Calculations on monolayer α-In<sub>2</sub>Se<sub>3</sub>-type Al<sub>2</sub>S<sub>2</sub>Se whose planes run S, Al, S, Al, Se from the bottom (polar structure (tetrahedral metal below), homogeneous polarization reversal with the lattice held fixed) with HSE06 on r2SCAN+rVV10 geometries (remark: not checked against measurements; not at this method's own saddle) yield a switching barrier from the polar form of 208.68 meV per 5-atom cell.